DFT results

- amorphous In-Ga oxide (In:Ga = 1:2), Ga atom (bonded to 4 O; 3.70 Å from the defect) at an O vacancy holding two H (charge 0; as two H on metals; the missing O was bonded to 3 Ga; nearest metals Ga at 1.9 Å, Ga at 2.3 Å, Ga at 2.7 Å, Ga at 3.0 Å and Ga at 3.3 Å): DFT-r2SCAN (remark: not checked against measurements; a learned potential made the glass; includes a lasting rearrangement of the glass; with the core hole its sign may differ) initial-state Ga 1s binding-energy shift (relative to its element's mean in the defect-free film) -0.44 eV, initial-state Ga 1s binding-energy shift (relative to the same atom without the defect) -0.17 eV